Calculated properties

ScInS3 in Cmc2_1, #36 by r²SCAN+rVV10 → D_calc 3.65 g/cm³, energy relative to competing phases 52 meV per atom, cohesive energy (E_coh) 4.66 eV atom⁻¹
Mg2As2O7 in C2 by r2SCAN → D_calc 3.97 g/cm³, energy relative to competing phases -5 meV per atom, cohesive energy (E_coh) 4.69 eV atom⁻¹ [experimental value: Mg2As2O7 (thortveitite type, C2/m): density 3.982 g/cm³ (directly measured density)]